First-principles data

We ran harmonic transition-state theory on rev-vdW-DF2 on the reaction BHN(C(CH3)(NCH3))(CH3)* → Me-amd* + BH* on Ru(10-15) (Me-amd: N,N'-dimethylacetamidinate) (remark: this method missed its lab check on barriers; a bond is so stretched that an adsorbate may be little more than its pieces; the barrier may be far too high, as the path may not begin at the reactant's lowest pose) and found that its log10 of the forward rate constant in s⁻¹ (200 °C) is 6.1, its log10 of the forward rate constant in s⁻¹ (300 °C) is 7.2 and its log10 of the forward rate constant in s⁻¹ (400 °C) is 8.0.